{"compound": "NaYRuH6", "space_group": "F-43m", "system": "missing yttrium atom", "method": "r²SCAN with HSE06 band edges", "remark": "further charges may be stable", "(+3/+2) level relative to the valence band maximum [eV]": 0.37, "(+3/+2) level's depth below the conduction band minimum [eV]": 3.58, "(+2/+1) level relative to the valence band maximum [eV]": 1.02, "(+2/+1) level's depth below the conduction band minimum [eV]": 2.93, "(+1/0) level relative to the valence band maximum [eV]": 1.43, "(+1/0) level's depth below the conduction band minimum [eV]": 2.51}
{"compound": "AgInTeS", "space_group": "Cc", "system": "F on Te's site", "method": "DFT-HSE06", "(+1/0) level relative to the valence band maximum [eV]": 1.14, "(+1/0) level's depth below the conduction band minimum [eV]": 0.01}